Simulation summary

formula, space group, system, theory, remark, result
Al3B2P3As2, R3m, (0001) in-plane biaxial strain of +1.5%, HSEsol, without LO-TO splitting, ω_max(Γ) 765 1/cm
germanium dibromide, P-3m1, -, LDA, -, computed band gap Eg 1.90 eV
Zr3STe5, P3m1, -, rVV10, -, volume 30.0 Å3/atom
ordered Ba0.5Sr0.5ScSe3, Cm, -, MACE-MPA-0+D3(BJ) (machine-learned potential), -, min. optical phonon freq. at Γ (imag. as negative) 48.41 1/cm
PbGeSi6, Amm2, -, GFN1-xTB (tight binding), without LO-TO splitting, ω_max(Γ) 451 1/cm
GaNiRuSc, F-43m, -, r2SCAN+rVV10, -, mean density of states in a window of roughly ±0.2 eV centred on EF 0.252 states/eV per atom; mean Fermi speed 3.922 10⁵ m/s
SnAlY6C2, Fm-3m, -, PBEsol, -, min. optical phonon freq. at Γ (imag. as negative) 56.21 1/cm
Mg3Cd2ZnS6, P3m1, -, HISS, -, computed direct band gap 3.293 eV
GaAlInP3, Cc, -, LDA, -, hole eff. mass (directional harmonic avg.) 0.231 mₑ
Ir2Fe, P-3m1, -, LDA, -, mean density of states in a window of roughly ±0.4 eV centred on EF 1.190 states/eV per atom; spin polarization near the Fermi level 1.38 %; largest on-site spin moment 2.201 μB
La2Zn2AsSbO2, P4mm, -, GAM, -, hole eff. mass (directional harmonic avg.) 0.310 mₑ; GH 27.08 GPa; E_VRH 69.13 GPa; single-crystal elastic constant C11 124.7 GPa; single-crystal elastic constant C12 23.49 GPa
In2La3Ge, P-3m1, -, PBEsol, -, volume 27.9 Å3/atom
Zn3BeSe2Te2, Pmm2, at 1.5 GPa, PET-MAD-S 1.6 (machine-learned potential), -, volume 23.5 Å3/atom
CoFe2Ge, P4/mmm, -, PBEsol, without LO-TO splitting, ω_max(Γ) 293 1/cm
Al7PSb6, I-4m2, -, HSEsol, -, computed band gap Eg 1.43 eV
Ga3SbAs2, I-4m2, -, r2SCAN+D3(BJ)-ATM, -, volume 24.4 Å3/atom
GaPtRhMn, F-43m, -, PBEsol+DMFT, -, largest long-lived d-shell local moment in the paramagnetic state 3.916 μB; maximum equal-time d-shell moment 4.020 μB
IrLiCs2Cl6, Fm-3m, -, PET-MAD-S 1.6 (machine-learned potential), -, E_form -1.66 eV per atom
Mg3Sr2O5, Immm, -, r2SCAN, -, cell length a 3.381 Å; unit-cell edge length b 4.110 Å; c-axis lattice parameter 18.57 Å; ρ 4.223 g cm⁻³; mean nearest-neighbor separation 2.138 Å; mean nearest-neighbour (NN) distance of strontium for a coordination number of 8 2.669 Å
AgSbF4, P4/mmm, -, r2SCAN+SOC, -, computed direct band gap 2.069 eV
RhTiAs, F-43m, -, LAK, -, E_form -0.93 eV per atom
Os5MnV4, Amm2, -, RPA@r2SCAN, -, E_form -0.11 eV per atom
Ge2In2STe4, P-3m1, -, LDA (VWN), -, computed band gap Eg 0.00 eV
TaHfMoS6, P3m1, -, PBEsol, -, mean density of states in a window of roughly ±0.2 eV centred on EF 0.367 states/eV per atom
BiPbPtO6, P312, -, MACE-MPA-0 (machine-learned potential), -, volume 14.9 Å3/atom
lanthanum dibromide, R3m, "biaxially strained by +2.4% in the (0001) plane, cell otherwise fixed", rVV10, "doubtful: the average over energy may be far from the value at the Fermi level itself, and can even change the other way", mean density of states in a window of roughly ±0.2 eV centred on EF 1.573 states/eV per atom
In2AuSrGe, I4mm, "uniaxial ε_[110] = +1%, ε⊥ = 0", LDA, -, mean density of states in a window of roughly ±0.2 eV centred on EF 0.251 states/eV per atom; E_strained − E_unstrained 0.784 meV/atom; uniaxial stress (tension positive) 1.024 GPa
ZnLiLa2Si2, P-6m2, constrained to the La2CuZnSi2 lattice, MS2, -, mean density of states in a window of roughly ±0.2 eV centred on EF 0.699 states/eV per atom
W5Ti3, Pmm2, -, HSE06, -, volume 16.1 Å3/atom
PbMgSe2, Pmn2_1, -, PET-OMAD-S (machine-learned potential), -, E_form -0.77 eV per atom
Ag2PbTiS2Se2, C2, on the lattice of Ag2PbSnS2Se2, HSE06, -, computed band gap Eg 1.63 eV
BaBO3, P1, at 1.5 GPa, evGW0@r2SCAN, -, computed direct band gap 6.519 eV